Simulation summary

When Be2AlGaSi2P6 (space group P1) is calculated with GGA-PBEsol, the ΔEf is -0.39 eV per atom.
When ZrFeCoIn (space group F4̄3m) is calculated with PET-OMat-S (machine-learned potential), the ΔEf is -0.16 eV per atom.
We ran r²SCAN on Pt₄Cu₂Se₃S₃ (space group P3m1) and found that its ΔEf is -0.31 eV per atom.
When RbNaGeF6 (space group P312) is calculated with GGA-PBEsol, the ΔEf is -2.75 eV per atom.
When VMoWReSe₈ (space group Pmm2) is calculated with r2SCAN+D3(BJ), the ΔEf is -0.59 eV per atom.
When ScSb₃Se₄Te₂ (space group Cm) is calculated with r2SCAN+D3(BJ) (remark: doubtful: it includes the strain energy of another functional's geometry), the ΔEf is -0.60 eV per atom.
We ran PET-OMAD-S (machine-learned potential) on Nb2SSeTe2 (space group P3m1) (P3m1 order with 20% unlike pairs) (remark: doubtful: it includes the strain energy of another functional's geometry) and found that its ΔEf is -0.72 eV per atom.
We ran r²SCAN on VMnCoCu (space group Pmmm) (remark: doubtful) and found that its ΔEf is -0.07 eV per atom.
When Sc₄NO₃ (space group Pm3̄m) is calculated with r²SCAN, the ΔEf is -2.96 eV per atom.
We ran r²SCAN on Pr₂ZnSi (space group P4/mmm) (remark: doubtful: the reference from which the result counts may be unsound) and found that its ΔEf is -0.62 eV per atom.
When PtPd2Cu9 (space group P4/mmm) is calculated with GGA-PBEsol, the ΔEf is -0.11 eV per atom.
When HfZrTi₂V₂Ru₂ (space group P4̄m2) is calculated with r²SCAN, the ΔEf is -0.39 eV per atom.